Within ωB97M-V with measured sublimation enthalpies and rev-vdW-DF2's formation energy of the solid, the reaction 3 Mo(PF3)6(g) + 2 SiH2I2(g) → Mo3Si(s) + SiI4(g) + 18 PF3(g) + 2 H2(g) (remark: this method missed its lab check) is found to have a reaction enthalpy at 298 K of 5.33 eV.
Within harmonic transition-state theory on rev-vdW-DF2, the reaction MoH2Cp2* → MoH2(cyclo[CCHCHCHCH])(Cp)* + H* on Mo(110) precovered with 1.1 (Cp) per nm² (surface cell area 1.75 nm²) (remark: this method missed its lab check on clean surfaces' barriers; may be too fast, as any rise to the separated fragments isn't counted) is found to have a log10 of the reaction probability per collision from the gas (300 °C, if the layer doesn't block it) of 0.0.
Within LAK on r2SCAN geometries, an In atom (bonded to 6 O; 3.87 Å from the defect) at an O vacancy holding two H (charge +2; as one H on metal and a hydroxyl; the missing O was bonded to 1 In, 1 Ga and 1 Zn; nearest metals In at 2.0 Å, Ga at 2.0 Å, Zn at 2.5 Å, Zn at 2.9 Å and Ga at 2.9 Å) in amorphous InGaZnO4 (cooled at 3 K/ps) (remark: such values missed their lab check, which had only other elements; a learned potential made the glass) is found to have a quadrupole coupling C_Q of ¹¹⁵In of 161 MHz.
A neutral Sn atom on Si's site in Si(001)-(2×1):H at +1.5% in-plane strain (2.44 nm² supercell) was studied in HSE06-D3(BJ)//r2SCAN+rVV10 (remark: its k-points omit Γ, so the gap may be too wide), where its calculated gap of the thin slab with its surface states (with Sn in the third atomic layer (between the dimer rows)) equals 1.69 eV, its highest occupied level of the slab (with Sn in the third atomic layer (between the dimer rows), relative to vacuum) equals -5.22 eV, its lowest unoccupied level of the slab (with Sn in the third atomic layer (between the dimer rows), relative to vacuum) equals -3.54 eV, its calculated gap of the thin slab with its surface states (with Sn in the third atomic layer (under a dimer row)) equals 1.69 eV, its highest occupied level of the slab (with Sn in the third atomic layer (under a dimer row), relative to vacuum) equals -5.24 eV and its lowest unoccupied level of the slab (with Sn in the third atomic layer (under a dimer row), relative to vacuum) equals -3.54 eV.